Simulation summary

DFT (PBEsol) predicts that a tetragonal Pd5Au2Te(100) slab [I4/mmm] (8.1 Å thick film) has a surface energy σ of 1.34 J/m².
PBEsol+DMFT predicts that a 2D form of tetragonal MnRuSe2 [P-4m2] (number of layers: 3) has a maximum PM-phase persistent d-shell moment of 2.852 μ_B and a maximum instantaneous local moment of a d shell of 3.250 μ_B.
r2SCAN meta-GGA predicts that Cr substituting for Sn in stannite Cu2CdSnSe4 [I-42m] (1 in 4) has an energy of substitution of 0.06 eV.
DFT (PBEsol) gives a substitutional O impurity at the N site (O_{N}) in trigonal ordered Hf1.5Zr1.5C2N [P-3m1] (substitution level 1/6) an energy of substitution of -1.71 eV.
HSE06 hybrid DFT gives neutral Rh on the Al site (Rh_{Al}) (next to 5 Al) in tetragonal BaRhAl6 [P4/mmm] (vs. pure elements, 32 atoms/cell) (remark: doubtful: it includes the strain energy of another functional's geometry) a defect formation energy of -0.71 eV.
r2SCAN+D3(BJ) gives a substitutional Te impurity at the I site (Te_{I}) in triclinic HfBr2I2 [P-1] (substitution level 1/12) a calculated largest energy gap near the Fermi level of 1.586 eV and a calculated occupied-unoccupied gap of 0.867 eV.
DFT (PBEsol) gives neutral Ti on the P site (Ti_{P}) in tetragonal TiPt5P [P4/mmm] (vs. pure elements, 28 atoms/cell) a defect formation energy of -0.23 eV.
DFT (PBEsol) gives a tetragonal Ba4Mg3Ag(110) slab [P4/mmm] (5.9 Å thick film) an average DOS within approximately ±0.2 eV of the Fermi level of 1.182 states/eV per atom.
MS2 gives a neutral Se vacancy (V_{Se}) (next to 3 Mo) in orthorhombic ordered W0.25Mo0.75SeTe [Pmm2] (vs. pure elements, 24 atoms/cell) (remark: doubtful: it includes the strain energy of another functional's geometry) a defect formation energy of 3.17 eV.
r2SCAN meta-GGA gives Sc substituting for Ta in A15 Ta3Au [Pm-3n] (1 in 24) an average DOS within approximately ±0.4 eV of the Fermi level of 1.011 states/eV per atom.
HSE06 hybrid DFT predicts that hexagonal Ti3Cr2Si3 [P63/mcm] (remark: doubtful: the average over energy may be far from the value at the Fermi level itself, and can even change the other way) has an average DOS within approximately ±0.4 eV of the Fermi level of 0.438 states/eV per atom.
DFT-LDA predicts that tetragonal Sr4In2N [I41/amd] has an average DOS within approximately ±0.4 eV of the Fermi level of 0.470 states/eV per atom.
r2SCAN meta-GGA predicts that a rhombohedral La2BiTe(11-20) slab [R-3m] (6.9 Å thick film) has a ⟨d_NN⟩ of 3.215 angstrom, a slab thickness between the outermost nuclei of 4.967 angstrom and a minimum nearest-neighbour distance of 3.126 angstrom.
PBEsol+D3(BJ) predicts that a tetragonal Mg2CuInS4(100) slab [I-42m] (14.0 Å thick film) (remark: doubtful: it includes the strain energy of another functional's geometry) has a surface energy σ of 1.45 J/m².
r2SCAN meta-GGA gives a neutral Cu vacancy (V_{Cu}) in trigonal UCu2As2 [P-3m1] (vs. pure elements, 30 atoms/cell) (remark: doubtful: it includes the strain energy of another functional's geometry) a defect formation energy of 0.88 eV.
In experiments on bulk Y3Co (Pnma), the band gap is 0 eV (a metal, no gap). HSE06 hybrid DFT gives an orthorhombic Y3Co(100) slab [Pnma] (3.4 Å thick film) a calculated band gap E_g of 0.00 eV.